{"compound": "BaIn2Ge6As2", "space_group": "R-3m", "method": "DFT-r2SCAN", "density [g/cm³]": 5.51, "energy above competing phases [meV/atom]": 34, "cohesive energy [eV/atom]": 3.59, "states at Fermi level [per eV per atom]": 0.01}
{"compound": "CaTiF4", "space_group": "R-3m", "method": "r2SCAN+U", "density [g/cm³]": 3.66, "energy above competing phases [meV/atom]": 11}
{"compound": "MgHf3Mo", "space_group": "P4/nmm", "method": "DFT-r2SCAN", "density [g/cm³]": 10.46, "energy above competing phases [meV/atom]": 82, "cohesive energy [eV/atom]": 5.26, "states at Fermi level [per eV per atom]": 0.98}
{"compound": "CaNi4Si4 (calcium nickel silicide)", "space_group": "I4/m, tetragonal", "method": "DFT-r2SCAN", "density [g/cm³]": 4.93, "energy above competing phases [meV/atom]": 44, "cohesive energy [eV/atom]": 4.90, "states at Fermi level [per eV per atom]": 0.16}
{"compound": "Nb9In22Si4 (niobium indium silicide)", "space_group": "P4/mbm, tetragonal", "system": "treated as non-magnetic", "method": "DFT-r2SCAN", "density [g/cm³]": 7.26, "cohesive energy [eV/atom]": 3.86, "states at Fermi level [per eV per atom]": 0.433}
{"compound": "Mg5VO6", "space_group": "R-3m", "method": "DFT-r2SCAN", "density [g/cm³]": 3.95, "energy above competing phases [meV/atom]": 49, "cohesive energy [eV/atom]": 5.33}
{"compound": "intermetallic RbAgSnBi2", "space_group": "I-4m2, tetragonal", "method": "DFT-r2SCAN", "density [g/cm³]": 7.13, "energy above competing phases [meV/atom]": 69, "cohesive energy [eV/atom]": 2.44, "states at Fermi level [per eV per atom]": 0.13}
{"compound": "Ni6AlSi (nickel aluminum silicide)", "space_group": "P-6m2, hexagonal", "method": "DFT-r2SCAN", "density [g/cm³]": 7.92, "cohesive energy [eV/atom]": 4.92}
{"compound": "intermetallic LaAg", "space_group": "Cmcm, orthorhombic", "method": "DFT-r2SCAN", "density [g/cm³]": 7.13, "cohesive energy [eV/atom]": 3.66, "states at Fermi level [per eV per atom]": 0.852}
{"compound": "Ti6Cr6Ge5Sb", "space_group": "P-62m, hexagonal", "method": "DFT-r2SCAN", "density [g/cm³]": 6.39, "energy above competing phases [meV/atom]": 71, "cohesive energy [eV/atom]": 4.33, "states at Fermi level [per eV per atom]": 0.37}
{"compound": "Ta2Te5 (tantalum telluride)", "space_group": "C2/m, monoclinic", "method": "r2SCAN+rVV10", "density [g/cm³]": 8.45, "energy above competing phases [meV/atom]": 21, "cohesive energy [eV/atom]": 4.53, "states at Fermi level [per eV per atom]": 0.12}
{"compound": "ZrWSe4 (zirconium tungsten selenide)", "space_group": "P6_3/mmc, hexagonal", "method": "r2SCAN+rVV10", "density [g/cm³]": 6.58, "energy above competing phases [meV/atom]": 155, "cohesive energy [eV/atom]": 5.13, "states at Fermi level [per eV per atom]": 0.14}